{"compound": "rutile MgF2", "space_group": "P4_2/mnm", "system": "Ga on the Mg site (Ga_Mg)", "method": "r2SCAN", "dNN(Ga–F) at q = -1 [angstrom]": 2.25, "Ga dopant offset from the lattice site at q = -1 [angstrom]": 0.04}
{"compound": "fluorite CaF2", "system": "Ga on the Ca site (Ga_Ca)", "method": "DD-RSH-CAM", "remark": "this charge state isn't settled", "dNN(Ga–F) at q = +1 [angstrom]": 1.80, "Ga dopant offset from the lattice site at q = +1 [angstrom]": 0.01, "dNN(Ga–F) at q = -1 [angstrom]": 2.57, "Ga dopant offset from the lattice site at q = -1 [angstrom]": 0.01, "dNN(Ga–F) at q = -4 [angstrom]": 2.50, "Ga dopant offset from the lattice site at q = -4 [angstrom]": 0.97}